DFT results

Immm CsO(011) on Pmc21 AlInN2(100) [wurtzite (11-20)] by r2SCAN+rVV10 -> work of separation 0.516 J/m², shortest distance across 2.23 Å, interface dipole -2.18 eV
HfGeO4(112) with a MoB2(01-12) overlayer by r2SCAN+rVV10 (remark: this method failed a lab check: work of separation) -> work of separation 2.54 J/m²
I4/mmm La2BiO2(103) on P21/m In6S7(001) by r2SCAN+rVV10 -> shortest distance across 2.89 Å, interface dipole -0.911 eV
BAs(110) with a NiSi2(111) overlayer by r2SCAN+rVV10 -> shortest distance across 2.01 Å, interface dipole -0.353 eV
Fm-3m Pd(111) on Ima2 Ca2Ga2O5(010) by r2SCAN+rVV10 with HSE06 band edges (remark: this method failed a lab check: a barrier's change between two metals on one substrate) -> electron barrier 1.63 eV, hole barrier 2.38 eV
BiOCl(001) with a VIr3(100) overlayer by r2SCAN+rVV10 -> shortest distance across 2.39 Å, interface dipole 0.0941 eV
Al0.5Ga0.5P/Al0.5Ga0.5P0.9375Sb0.0625 on GaP(001) by HSE06 with spin–orbit coupling -> electron barrier from the first layer into the second -0.0304 eV, hole barrier from the first layer into the second -0.349 eV, theoretical first layer's gap 2.21 eV, theoretical second layer's gap 1.83 eV
Si(110) with a CaBr2(110) overlayer by r2SCAN+rVV10 -> work of separation 0.472 J/m², shortest distance across 2.40 Å, interface dipole 0.206 eV